Computed values

Ac4TeSeS4 in Pmma | r2SCAN+rVV10 | formation enthalpy: -2.38 eV/atom